Simulation summary

When V$_{Sn}$ (q = 0) in tin silicide SnSi$_3$ (Pmn2$_1$, #31) (in the tin-rich limit, using a cell of 32 atoms) is calculated with MACE-MPA-0 (machine-learned potential), the formation energy is 2.16 eV.

When the (11$\bar{2}$0) facet of strontium cadmium zinc arsenide SrCdZnAs$_2$ (P3m1, #156) (4.3 Å slab) is calculated with PBEsol, the average nearest-neighbour interatomic distance is 2.626 angstrom, the separation of the film's two opposite outermost atomic planes is 2.576 angstrom and the smallest interatomic separation is 2.461 angstrom.

When the (010) facet of cadmium chromium telluride CdCrTe$_2$ (R3m, #160) (8.9 Å slab) is calculated with PBEsol, the surface energy is 0.22 J/m².

We ran rVV10 on Zr$_{Ti}$ (q = 0) in zirconium titanium nitride Zr$_3$TiN$_4$ (Pm$\bar{3}$m, #221) (32-atom supercell, elemental reference states) (remark: doubtful: it includes the strain energy of another functional's geometry) and found that its formation energy is -0.26 eV.